Formula & Space group & Theory & Remark & Result \\
\hline
orthorhombic Ta5B6 (111)/cubic YPt3 (100) interface & - & r2SCAN+rVV10 & - & work of interfacial separation 4.59 J m-2; shortest interatomic distance across the interface 2.09 Å; work function difference (Ta5B6 minus YPt3) -0.814 eV \\
ReO3-type ScF3 (110)/trigonal SrZn2As2 (0001) junction & - & r2SCAN+rVV10 with HSE06 band edges & - & valence band offset Ev(ScF3) − Ev(SrZn2As2) -5.87 eV; conduction band offset Ec(ScF3) − Ec(SrZn2As2) 1.84 eV \\
bct In (101)/L12 ScRh3 (111) interface & - & r2SCAN+rVV10 & - & work of interfacial separation 2.84 J m-2; shortest interatomic distance across the interface 2.72 Å; work function difference (In minus ScRh3) -0.395 eV \\
hexagonal SrCuAs (0001)/trigonal BaMg2Bi2 (0001) interface & - & r2SCAN+rVV10 & - & work of interfacial separation 1.37 J m-2; shortest interatomic distance across the interface 2.73 Å; interfacial dipole energy -1.89 eV \\
Pnma SrV2O6(100) on P-3m1 MgI2(0001) & - & r2SCAN+rVV10 with HSE06 band edges & - & valence band offset Ev(SrV2O6) − Ev(MgI2) -3.30 eV; conduction band offset Ec(SrV2O6) − Ec(MgI2) -3.24 eV \\
cubic ErSb (100)/tetragonal Ag2BaGeS4 (001) interface & - & r2SCAN+rVV10 & - & shortest interatomic distance across the interface 2.75 Å; interfacial dipole energy -0.151 eV \\
orthorhombic ZnSiN2 (010)/monoclinic La2Si2O7 (011) interface & - & r2SCAN+rVV10 & - & work of interfacial separation 1.39 J m-2; shortest interatomic distance across the interface 1.76 Å; interfacial dipole energy 3.20 eV \\
cubic LaTe (100)/cubic Fe (100) interface & - & r2SCAN+rVV10 & - & work of interfacial separation 1.46 J m-2; shortest interatomic distance across the interface 2.41 Å; work function difference (LaTe minus Fe) -0.914 eV \\
NiTi in contact with amorphous HfSiO4 & - & r2SCAN with HSE06 band edges & a learned potential made the glass; doubtful & φBp 4.82 eV \\
LaSi in contact with amorphous HfO2 & - & r2SCAN with HSE06 band edges & a learned potential made the glass; doubtful & φBp 4.50 eV \\
cubic ZnS (110)/cubic AgCl (110) interface, lattice match 3 & - & r2SCAN+rVV10 & - & work of interfacial separation 1.05 J m-2; shortest interatomic distance across the interface 2.38 Å; interfacial dipole energy -0.111 eV \\
thallium indium sulfide (TlInS2) & No. 166 & DFT-r2SCAN & - & mass density 6.56 g cm⁻³; E_hull (compound itself excluded from the hull) -18 meV atom⁻¹; E_coh per atom 3.30 eV/atom \\